Calculated properties

crystal, space group, case, method, result
RbNaHgF6, P312, -, DFT-PBEsol, mean atomic volume 19 Å^3/atom
CdIn2GeN4, I-42m, "neutral N vacancy, 32-atom cell", DFT-r2SCAN, largest host-atom relaxation distance 0.153 angstrom